First-principles data

| Crystal | Space group | Functional | Cell volume per atom [A^3/atom] |
|---|---|---|---|
| Rb2KNpO5 | Immm | DFT (r2SCAN) | 19.4 |